DFT results

Q: What does r2SCAN give for Ga7NAs6 in R3?
A: The reciprocal of the direction-averaged inverse hole effective mass is 0.127 m₀.

Q: What does r2SCAN give for Ba2SrO3 in Immm (-1.5% uniaxial strain along [010])?
A: The computed VBM–CBM gap is 2.4 eV.

Q: What does MACE-MPA-0 (machine-learned potential) give for tetragonal AuPd2Sc3 in P4/mmm, #123?
A: The lowest optical phonon frequency at Γ (imaginary shown as negative) is 55.15 1/cm.

Task: estimate the MACE-MPA-0 (machine-learned potential) result for LaCuZnGa2 in I-4m2.
Answer: lowest optical phonon frequency at Γ (imaginary shown as negative) 40.52 1/cm